| crystal | symmetry | system | functional | result |
|---|---|---|---|---|
| δ-aluminum hydroxide | - | - | r2SCAN | position of the hole polaron level relative to the valence band edge 3.81 eV; self-trapped hole (STH) binding energy 1.357 eV |
| SrMg | Pm-3m | no spin | r2SCAN | mass per unit volume 2.51 g/cm^3; cohesive energy 1.80 eV per atom; DOS at EF 0.886 per eV per atom |
| He2Ba2CuScO4 | P4/mmm | - | HSE06 | computed E_gap 3.6 eV |
| Ho2Nb3Si4 (101) surface | Pnma | - | r2SCAN | surface energy σ 1.9 J/m^2 |